Computed values

| Crystal | Symmetry | System | Functional | Remark | Result |
|---|---|---|---|---|---|
| La3Sc2InN6 | P3m1 | - | PET-OMat-S+D3(BJ) (machine-learned potential) | - | E_form -1.30 eV atom⁻¹ |
| ordered Sr₀.₅Ca₀.₅SnO₃ | #225 | at 5 GPa | GGA-PBE | doubtful | m_h* (harmonic average over directions) 1.011 m_0 |
| ordered GaP₀.₅As₀.₂₅Sb₀.₂₅ | #160 | with the lattice vectors of In₄P₂AsSb | GGA-PBEsol | doubtful | shear modulus (VRH average) 22.72 GPa; VRH-averaged elastic modulus E 48.86 GPa; single-crystal elastic constant C11 49.31 GPa; single-crystal elastic constant C12 10.03 GPa; single-crystal elastic constant C13 1.09 GPa; single-crystal elastic constant C33 49.90 GPa |
| ReMn5Pt2 | P4/mmm | -1.5% biaxial strain in the (001) plane | GGA-PBE | - | volume per atom 12.9 Å^3/atom |